Simulation summary

[r²SCAN] Fe3As(10-10) surface (P63/mmc, no. 194), 4.3 Å film: surface energy σ = 1.1 J/m2
[r²SCAN] Y3Ni(001) surface (Pnma, no. 62), 9.4 Å film (remark: doubtful: it includes the strain energy of another functional's geometry): surface energy σ = 1.3 J/m2
[HSE] Hf4SiP(101) surface (P4/mcc, no. 124), 10.1 Å film (remark: doubtful: it includes the strain energy of another functional's geometry): surface energy σ = 2.2 J/m2
[r²SCAN] Ta6Cr5Mn(001) surface (Immm, no. 71), 19.4 Å film: surface energy σ = 3.1 J/m2
[PET-OMat-S+D3(BJ) (machine-learned potential)] ZrRuIrAl(110) surface (F-43m, no. 216), 8.8 Å film: surface energy σ = 2.8 J/m2
[r²SCAN] ordered Hg0.4Zn0.6Se0.8Te0.2(010) surface (R3m, no. 160), 8.4 Å film: surface energy σ = 0.2 J/m2
[PET-OMat-S (machine-learned potential)] CsCl2(010) surface (C2/m, no. 12), 11.8 Å film: surface energy σ = 0.2 J/m2
[GGA-PBEsol] Ir(311) surface, 3.5 Å film: surface energy σ = 3.2 J/m2
[GGA-PBEsol] Ca5Mg(110) surface (P4/mmm, no. 123), 11.1 Å film: surface energy σ = 0.5 J/m2
[BLYP] LaYIrGa (Amm2), (010) surface, 10.4 Å film (remark: doubtful: it includes the strain energy of another functional's geometry): surface energy σ = 0.9 J/m2
[GGA-PBEsol] rocksalt PbPo(001) surface, 9.9 Å film: surface energy σ = 0.3 J/m2
[r2SCAN+D3(BJ)-ATM+SOC] Ta2IrAl3(10-10) surface (P63/mmc, no. 194), 8.9 Å film (remark: doubtful: it includes the strain energy of another functional's geometry): surface energy σ = 2.3 J/m2